Computed values

[r2SCAN] Ti5Mn4Fe in P4/mmm: bulk modulus = 67 GPa
[r2SCAN+rVV10] Cu2BeGeTe4 in I-4: bulk modulus = 60 GPa